First-principles data

Task: estimate the HSE result for B3 AlP ((001) plane strained biaxially by +0.8%).
Answer: calculated band gap 2.27 eV
In the lab, unstrained AlP (zincblende, F-43m) shows a band gap of 2.4 eV (indirect).

Q: What does GGA-PBE give for orthorhombic ordered W0.5Mo0.5CoAl2 (Pmm2) (+1% (001) biaxial strain, out-of-plane dimension fixed) (remark: not the ground state)?
A: The mean nearest-neighbour distance is 2.604 Å, the shortest Co–X distance (X in the first shell) is 2.570 Å and the longest Co–X distance (X = first-shell neighbor) is 2.952 Å.

Task: estimate the GGA-PBEsol result for orthorhombic Na6CS (Pmmm) (at 1.5 GPa).
Answer: lattice constant a 4.728 Å, unit cell dimension b 5.096 Å, unit cell dimension c 8.175 Å, mass density 1.535 g/cm³, mean nearest-neighbour distance 2.530 Å and shortest Na–X distance (X in the first shell) 2.473 Å

Q: What does r2SCAN+rVV10 give for GaBNP (P3m1) (at 4 GPa)?
A: The lattice constant a is 2.556 Å, the unit cell dimension c is 8.691 Å, the mass density is 4.237 g/cm³, the mean nearest-neighbour distance is 2.016 Å, the shortest Ga–X distance (X in the first shell) is 2.556 Å and the longest Ga–X distance (X = first-shell neighbor) is 2.734 Å.

Q: What does rev-vdW-DF2 give for SnZnS2 (P-6m2) (at 1 GPa)?
A: The V/N is 26.1 A^3/atom.

Q: What does RPBE give for a 2D sheet of Hf3S5Se (+1.5% equibiaxial in-plane strain)?
A: The hole eff. mass (directional harmonic avg.) is 0.275 m_e, the E(ε) − E(0) is 4.013 meV per atom and the average in-plane stress (tensile positive) is 1.266 N/m.

Task: estimate the HSEsol result for Ru2NF2Cl (Pmmm).
Answer: calculated band gap 0.00 eV

Q: What does GGA-PBEsol give for CaTi2SnO6 (Fm-3m) (remark: without LO-TO splitting)?
A: The highest-frequency Γ mode without LO–TO splitting is 850 cm-1.